Q: What does G0W0@ωB97X-D3(BJ)//ωB97X-D3(BJ) give for gaseous RuFCl3 (name: trichlorofluororuthenium) (remark: not checked against measurements; a ground state's spin is unsure)?
A: The binding energy of occupied level 1 counted down from the HOMO, degenerate levels counted once is 10.2 eV, the binding energy of occupied level 2 counted down from the HOMO, degenerate levels counted once is 12.0 eV, the binding energy of occupied level 3 counted down from the HOMO, degenerate levels counted once is 12.4 eV, the binding energy of occupied level 4 counted down from the HOMO, degenerate levels counted once is 13.3 eV, the binding energy of occupied level 5 counted down from the HOMO, degenerate levels counted once is 13.9 eV and the binding energy of occupied level 6 counted down from the HOMO, degenerate levels counted once is 14.0 eV.